Simulation summary

Compound & Space group & Case & Functional & Remark & Ionization potential [eV] & experiment \\
\hline
GaSe (gallium monoselenide) & - & 2D form & HSE & - & 6.20 & - \\
CaFCl (11-20) & P6_3/mmc & film thickness 9.8 Å & GGA-PBE & - & 6.56 & - \\
Ge2Sb2Te5 (GST225) & Cm & (010) facet, film thickness 12.0 Å & DFT-LDA & - & 4.79 & - \\
4H-SnS2 & P63mc & sheet, 4 layers & PBE+D3(BJ) & doubtful & 6.61 & SnS2 (P-3m1): ionisation energy = 6.54 eV \\
AlGaNP (010) & Cm & film thickness 7.0 Å & GGA-PBEsol & - & 4.92 & - \\
BAlN2 (010) & Pmn2_1 & film thickness 20.2 Å & r²SCAN & - & 4.80 & - \\
KSb2 & C2/m & (010) surface, 8.4 Å film & HSE06@PBE & - & 4.14 & - \\
ordered PbSe0.5Te0.5 (11-20) & R-3m & film thickness 4.5 Å & GGA-PBE & - & 4.79 & - \\
MgKAs (100) & P4/nmm & film thickness 6.9 Å & HSE06@PBE & - & 3.99 & - \\
SrRbCO3F (11-20) & P-6m2 & film thickness 10.5 Å & HSE & - & 6.53 & - \\
α-tellurium(IV) oxide (001) & - & film thickness 9.3 Å & PBE+D3(BJ) & - & 5.47 & - \\
Zn2BeS3 (11-20) & P3m1 & film thickness 5.5 Å & GGA-PBEsol & - & 6.20 & - \\
ZnSnN2 (zinc tin nitride) & R3m & (11-20) facet, film thickness 6.8 Å & PBE+D3(BJ) & - & 5.23 & - \\
ordered Sn0.25Ge0.75 (11-20) & R3m & d_slab = 10.6 Å, hydrogen termination & GGA-PBE & - & 4.43 & - \\
In4Ga2TeSe5 & Cm & sheet, 1 layer & PBE+D3(BJ) & - & 5.49 & - \\
InTe (indium(II) telluride) & P6_3/mmc & 2D form, thickness of 3 layers & PBEsol+D3 & - & 4.71 & - \\
Cd2ZnTe3 & P3m1 & (11-20) surface, 6.8 Å film & AM05 & - & 5.28 & - \\
TiZr2HfS8 & Amm2 & 2D form, 1-layer & PBE+D3(BJ) & - & 6.43 & - \\
CdTe & - & (110) film, about 14 Å thick & HSE06@PBE & - & 5.63 & - \\
ordered In0.5Ga0.5N (010) & Cm & film thickness 5.0 Å & GGA-PBEsol & - & 5.39 & - \\
NbTaAsP (010) & Imm2 & film thickness 3.4 Å & GGA-PBE & - & 4.86 & - \\
GaS & - & sheet & HSEsol & - & 6.86 & - \\
Ga2BaAs2 (010) & P2_1/c & film thickness 19.7 Å & BLYP+D3 & - & 2.97 & - \\
1T-HfSe2 & P-3m1 & sheet, 3 layers & DFT-LDA & - & 5.53 & - \\